Computed values

Crystal; Space group; System; Method; Remark; Result
ScNi2B2C (scandium nickel borocarbide); I4/mmm, no. 139; (1 0 0) slab, d_slab = 6.7 Å; HSE; -; density of states N(E) averaged over approximately EF ± 0.2 eV 0.369 states/eV per atom
Rh2AgGa2(1 0 0) slab; P4/mbm, no. 127; d_slab = 10.6 Å; GGA-PBEsol; -; density of states N(E) averaged over approximately EF ± 0.2 eV 0.459 states/eV per atom
Hf4AlC2Te; P-6m2; (11-20) surface, 8.4 Å film; r²SCAN+SOC; -; density of states N(E) averaged over approximately EF ± 0.2 eV 0.525 states/eV per atom
Sc4Ru3Si; -; (110) surface slab, film thickness ~9 Å, plane indexed on the ordered lattice, Os replacing the outermost Ru atoms; HSE; -; density of states N(E) averaged over approximately EF ± 0.2 eV 0.565 states/eV per atom
Hf2S3; -; (010) surface slab, thickness ~11 Å, Te replacing the outermost S atoms; vdW-DF3-opt2; -; density of states N(E) averaged over approximately EF ± 0.2 eV 0.381 states/eV per atom
NbNi3(0 0 1) slab; Pmmn, no. 59; d_slab = 13.5 Å; r²SCAN; -; density of states N(E) averaged over approximately EF ± 0.2 eV 0.621 states/eV per atom
Y3Pd2Ga3Ge(10-10) slab; P-62m, no. 189; d_slab = 12.7 Å; LDA; -; density of states N(E) averaged over approximately EF ± 0.2 eV 0.504 states/eV per atom
PtCu4Ga(10-10) slab; P-3m1, no. 164; d_slab = 7.2 Å; SG4; -; density of states N(E) averaged over approximately EF ± 0.2 eV 0.399 states/eV per atom
TiTaMo3; Fmm2, no. 42; -; vdW-DF; -; density of states N(E) averaged over approximately EF ± 0.2 eV 0.936 states/eV per atom
BaCo2Ga5; Immm; (010) surface, 13.7 Å film; HSE; -; density of states N(E) averaged over approximately EF ± 0.2 eV 0.369 states/eV per atom
Ca2PtPd(1 1 0) slab; Fm-3m, no. 225; d_slab = 9.7 Å; GGA-PBEsol; doubtful; density of states N(E) averaged over approximately EF ± 0.2 eV 0.355 states/eV per atom
Hf2ZnC; P63/mmc; -; GGA-PBEsol; -; "density of states N(E) averaged over approximately EF ± 0.2 eV 0.592 states/eV per atom; Hill shear modulus 69.14 GPa; modulus of elasticity (Hill average) 176.6 GPa; stiffness matrix element C11 273.9 GPa; stiffness matrix element C12 94.43 GPa; stiffness matrix element C13 62.07 GPa"
Pd3CuIn2(1 0 1) slab; P4/mmm, no. 123; d_slab = 9.2 Å; r²SCAN; -; density of states N(E) averaged over approximately EF ± 0.2 eV 0.409 states/eV per atom
VGe2 (vanadium digermanide); P6_222, no. 180; (11-20) slab, d_slab = 8.7 Å; r²SCAN+D3(BJ)-ATM; doubtful; density of states N(E) averaged over approximately EF ± 0.2 eV 0.416 states/eV per atom
HfFeGe; I4/mmm, no. 139; -; GGA-PBEsol; -; "density of states N(E) averaged over approximately EF ± 0.2 eV 0.650 states/eV per atom; spin polarization near the Fermi level -15.34 %; largest on-site spin moment 1.539 Bohr magnetons"
Ta3Mo; -; (100) surface slab, slab thickness ca. 9 Å, Miller indices {110} in the underlying cubic lattice, W substitution at the outermost Mo positions; GGA-PBEsol; -; density of states N(E) averaged over approximately EF ± 0.2 eV 0.969 states/eV per atom
V5Mo(1 0 0) slab; Cmmm, no. 65; d_slab = 8.5 Å; LDA; -; density of states N(E) averaged over approximately EF ± 0.2 eV 1.452 states/eV per atom
WAlO4(1 0 0) slab; Cmmm, no. 65; d_slab = 15.9 Å; HSE; -; density of states N(E) averaged over approximately EF ± 0.2 eV 0.065 states/eV per atom
AuGeTe4; -; (100) film, about 10 Å thick (on the ordered crystal's own axes); rMS-RPBEl; -; density of states N(E) averaged over approximately EF ± 0.2 eV 0.600 states/eV per atom
AgCu4(1 1 0) slab; I4/mmm, no. 139; d_slab = 3.8 Å; GGA-PBEsol; doubtful; density of states N(E) averaged over approximately EF ± 0.2 eV 0.411 states/eV per atom
MgHfZrAg; -; (110) surface slab, ca. 9 Å thick; GGA-PBEsol; -; density of states N(E) averaged over approximately EF ± 0.2 eV 0.914 states/eV per atom
YCuAs2; I4/mmm; -; HSE; -; density of states N(E) averaged over approximately EF ± 0.2 eV 0.151 states/eV per atom
NiTe (nickel(II) telluride); I4/m, no. 87; -; r²SCAN; -; density of states N(E) averaged over approximately EF ± 0.2 eV 0.644 states/eV per atom
Sc3Ru2Cu(1 1 0) slab; P4/mmm, no. 123; d_slab = 4.5 Å; r²SCAN; -; density of states N(E) averaged over approximately EF ± 0.2 eV 0.831 states/eV per atom